First-principles data

amorphous SiO2 surface with an OH density of 4.1 nm⁻², reaction O-H* + RuCp2 → O-Ru(C5H5)* + CpH (RuCp2 = bis(cyclopentadienyl)ruthenium), 10 Pa gas pressure, 1.45 nm² cell by transition-state theory on optB88-vdW//r2SCAN+rVV10 (remark: not checked against measurements; includes a surface proton's move; one patch of a glass that a learned potential made; the reference surface relaxed to a lower form; the slab has a lower form) => Arrhenius activation energy of desorption of the gaseous product (250 °C) 0.97 eV, log10 of the rate constant of desorption of the gaseous product in s⁻¹ (250 °C) 8.6